Computed values

Compound & Theory & d$_{min}$ (film–substrate) [Å] & Interface dipole (ID) [eV] \\
\hline
cubic Ir(110)/tetragonal AgAuF$_4$(110) stack & r2SCAN+rVV10 & 2.04 & -0.167 \\